r²SCAN gives CuGaGe2P4 (I-4, no. 82) (temperature: 300) a phonon thermal conductivity κph in the direction where it is highest, from the Boltzmann equation with r2SCAN at room temperature of 51.24 W m-1 K-1, a smallest eigenvalue of the κL tensor at room temperature (r2SCAN-BTE) of 48.59 W m-1 K-1, a ratio of κL in the most conductive direction to that in the least conductive at room temperature (Boltzmann transport, r²SCAN) of 1.05, a directionally averaged lattice thermal conductivity κl at room temperature for a monoisotopic composition (Peierls–Boltzmann equation, r2SCAN) of 54.53 W m-1 K-1, a mean relative spectral width of the phonon modes at room temperature from Boltzmann transport theory at the r²SCAN level of 0.6 % and a fractional contribution of intermode tunnelling to κph at room temperature from the phonon Boltzmann equation in r2SCAN of 0.0 %.

r²SCAN+rVV10 gives AsBaFZn (P4/nmm, no. 129) (temperature: 300) a phonon thermal conductivity κph in the direction where it is highest, from the Boltzmann equation with r2SCAN at room temperature of 5.34 W m-1 K-1, a lowest directional κL at room temperature (r2SCAN+vdW) of 3.62 W m-1 K-1, a maximum-to-minimum directional phonon thermal conductivity ratio at room temperature from vdW-corrected r²SCAN of 1.5, a directionally averaged lattice thermal conductivity κl at room temperature for a monoisotopic composition (Peierls–Boltzmann equation, r2SCAN) of 4.79 W m-1 K-1, a r2SCAN+vdW average phonon linewidth-to-frequency ratio at room temperature of 2.0 % and a fractional contribution of intermode tunnelling to κph at room temperature from the phonon Boltzmann equation in r2SCAN of 3 %.

r²SCAN predicts that GeLi4O6Ti (C2/c, no. 15) has a phonon thermal conductivity κph in the direction where it is highest, from the Boltzmann equation with r2SCAN at room temperature of 5.07 W m-1 K-1, a Λ50 at room temperature (phonon BTE, r2SCAN) of 17.1 nm, a directionally averaged lattice thermal conductivity κl at room temperature for a monoisotopic composition (Peierls–Boltzmann equation, r2SCAN) of 4.22 W m-1 K-1 and a four-phonon (4ph) share of scattering among the phonons responsible for heat transport at room temperature from the Peierls–Boltzmann equation in r2SCAN of 16 %.

r²SCAN predicts that CsN4TaW (P63, no. 173) (temperature: 300) has a phonon thermal conductivity κph in the direction where it is highest, from the Boltzmann equation with r2SCAN at room temperature of 1.95 W m-1 K-1, a smallest eigenvalue of the κL tensor at room temperature (r2SCAN-BTE) of 1.18 W m-1 K-1, a ratio of κL in the most conductive direction to that in the least conductive at room temperature (Boltzmann transport, r²SCAN) of 1.65, a directionally averaged lattice thermal conductivity κl at room temperature for a monoisotopic composition (Peierls–Boltzmann equation, r2SCAN) of 1.44 W m-1 K-1, a mean phonon Γ/ω (r2SCAN, 300 K) of 6.7 % and a relative coherence contribution to the lattice thermal conductivity at room temperature (r2SCAN) of 27 %.

r²SCAN gives 8H-zinc(II) sulfide a phonon thermal conductivity κph in the direction where it is highest, from the Boltzmann equation with r2SCAN at room temperature of 29.04 W m-1 K-1, a Λ50 at room temperature (phonon BTE, r2SCAN) of 300.6 nm, a directionally averaged lattice thermal conductivity κl at room temperature for a monoisotopic composition (Peierls–Boltzmann equation, r2SCAN) of 29.57 W m-1 K-1 and a four-phonon (4ph) share of scattering among the phonons responsible for heat transport at room temperature from the Peierls–Boltzmann equation in r2SCAN of 17 %.

r²SCAN predicts that CuNa2O2Rb (Pnnm, no. 58) (temperature: 300) has a phonon thermal conductivity κph in the direction where it is highest, from the Boltzmann equation with r2SCAN at room temperature of 1.69 W m-1 K-1, a smallest eigenvalue of the κL tensor at room temperature (r2SCAN-BTE) of 1.58 W m-1 K-1, a ratio of κL in the most conductive direction to that in the least conductive at room temperature (Boltzmann transport, r²SCAN) of 1.07, a directionally averaged lattice thermal conductivity κl at room temperature for a monoisotopic composition (Peierls–Boltzmann equation, r2SCAN) of 1.63 W m-1 K-1, a mean phonon Γ/ω (r2SCAN, 300 K) of 4.8 % and a relative coherence contribution to the lattice thermal conductivity at room temperature (r2SCAN) of 15 %.

r²SCAN+U predicts that F6NiSr (R-3, no. 148) (temperature: 300) has a phonon thermal conductivity κph in the direction where it is highest, from the Boltzmann equation with r2SCAN at room temperature of 3.72 W m-1 K-1, a smallest principal value of the lattice thermal conductivity tensor at room temperature calculated with the r²SCAN functional of 2.13 W m-1 K-1, a ratio of the largest to the smallest principal lattice thermal conductivity at room temperature calculated with r2SCAN of 1.7, a directionally averaged lattice thermal conductivity κl at room temperature for a monoisotopic composition (Peierls–Boltzmann equation, r2SCAN) of 2.67 W m-1 K-1, a mean relative spectral width of the phonon modes at room temperature from Boltzmann transport theory at the r²SCAN level of 2.6 % and a fractional contribution of intermode tunnelling to κph at room temperature from the phonon Boltzmann equation in r2SCAN of 8 %.

r²SCAN predicts that MgNb2O4 (Pnnm, no. 58) (temperature: 300) has a phonon thermal conductivity κph in the direction where it is highest, from the Boltzmann equation with r2SCAN at room temperature of 44.68 W m-1 K-1, a smallest principal value of the lattice thermal conductivity tensor at room temperature calculated with the r²SCAN functional of 10.13 W m-1 K-1, a ratio of the largest to the smallest principal lattice thermal conductivity at room temperature calculated with r2SCAN of 4.4, a directionally averaged lattice thermal conductivity κl at room temperature for a monoisotopic composition (Peierls–Boltzmann equation, r2SCAN) of 29.96 W m-1 K-1, a mean phonon Γ/ω (r2SCAN, 300 K) of 0.6 % and a fractional contribution of intermode tunnelling to κph at room temperature from the phonon Boltzmann equation in r2SCAN of 1 %.